DFT results

MoTaS4 (P-6m2), at the lattice parameters of MoReS4 by rev-vdW-DF2 → calculated band gap 0.0 eV